[DFT (r2SCAN)] monoclinic Ga2O3, point defect Bi_Ga, charge +2, on the Ga site with 6 O at 1.94 to 2.07 Å (remark: such values missed their lab check): initial-state O 1s binding-energy shift from the perfect crystal (mean over 3 atoms 2.1 Å from the defect's centre, the 3rd highest in value of 3 sorts there) = 1.50 eV, initial-state O 1s binding-energy shift from the perfect crystal (one atom 2.1 Å from the defect's centre, the 2nd highest in value of 3 sorts there) = 1.61 eV, initial-state O 1s binding-energy shift from the perfect crystal (mean over 2 atoms 2.1 Å from the defect's centre, the highest in value of 3 sorts there) = 1.79 eV, initial-state O 1s binding-energy shift from the perfect crystal (one atom 3.3 Å from the defect's centre) = 0.90 eV, initial-state O 1s binding-energy shift from the perfect crystal (one atom 3.4 Å from the defect's centre) = 0.78 eV